First-principles data

Within r²SCAN, the 13 O atoms (those within 4 Å of the defect) at an O vacancy (charge 0; the missing O was bonded to 2 Ga and 2 Zn; nearest metals Ga at 1.6 Å, Ga at 1.8 Å, Zn at 2.5 Å, Zn at 2.6 Å and Zn at 2.8 Å) in amorphous GaZnO_x (Ga/Zn = 2/1) (remark: not checked against measurements; a learned potential made the glass) is found to have a mean initial-state O 1s binding-energy shift (relative to the same atoms without the defect) of 0.03 eV.
Within r²SCAN, the 12 non-hydroxyl O atoms (those within 4 Å of the defect) at interstitial H (charge -1; as a hydroxyl; nearest metals Zn at 2.3 Å, Zn at 2.5 Å, Zn at 2.5 Å, Zn at 2.5 Å and In at 2.8 Å) in amorphous InZnO_x (In/Zn = 1/5) (remark: not checked against measurements; a learned potential made the glass; it may ionize in a larger cell; metals trap two of the electrons, and in HSE06 such forms are almost never as stable as charge +1; includes a lasting rearrangement of the glass; without the cell's charged background, about 0.2 eV higher per unit of positive charge) is found to have a mean initial-state O 1s binding-energy shift (relative to the same atoms without the defect) of -0.19 eV.
Within r²SCAN, the 12 O atoms (those within 4 Å of the defect) at an O vacancy (charge +2; the missing O was bonded to 1 Ga and 3 Zn; nearest metals Ga at 2.0 Å, Zn at 2.1 Å, Zn at 2.7 Å, Zn at 2.8 Å and Ga at 3.4 Å) in amorphous mixed oxide of indium, gallium and zinc in the atomic proportions 1:3:6 (remark: not checked against measurements; a learned potential made the glass; without the cell's charged background, about 0.2 eV higher per unit of positive charge) is found to have a mean initial-state O 1s binding-energy shift (relative to the same atoms without the defect) of 0.17 eV.
Within r²SCAN, the 15 O atoms (those within 4 Å of the defect) at an O vacancy holding one H (charge -1; as H on metal; the missing O was bonded to 1 In, 1 Ga and 2 Zn; nearest metals Ga at 1.7 Å, Zn at 1.9 Å, In at 2.1 Å, Zn at 2.2 Å and Zn at 3.4 Å) in amorphous InGaZnO4 quenched at 270 K/ps (remark: not checked against measurements; a learned potential made the glass; metals trap two of the electrons, and in HSE06 such forms are almost never as stable as charge +1; without the cell's charged background, about 0.2 eV higher per unit of positive charge) is found to have a mean initial-state O 1s binding-energy shift (relative to the same atoms without the defect) of -0.09 eV.
The 14 O atoms (those within 4 Å of the defect) at an O vacancy (charge 0; the missing O was bonded to 2 In and 2 Ga; nearest metals Ga at 1.0 Å, Ga at 2.2 Å, In at 2.2 Å, In at 2.8 Å and Ga at 3.2 Å) in amorphous InGaO_x (In/Ga = 1/5) was studied in r²SCAN (remark: not checked against measurements; a learned potential made the glass), where its mean initial-state O 1s binding-energy shift (relative to the same atoms without the defect) equals 0.00 eV.
The 18 O atoms (those within 4 Å of the defect) at an O vacancy with one H 2.4 Å away (charge -1; as H on metal; the missing O was bonded to 3 Ga; the metals nearest to the vacant site are Ga at 1.5 Å, Ga at 1.7 Å, Ga at 2.1 Å, Ga at 3.1 Å and Zn at 3.4 Å) in amorphous GaZnO_x (Ga/Zn = 5/1) was studied in r²SCAN (remark: not checked against measurements; a learned potential made the glass; metals trap two of the electrons; without the cell's charged background, about 0.2 eV higher per unit of positive charge), where its mean initial-state O 1s binding-energy shift (relative to the same atoms without the defect) equals -0.13 eV.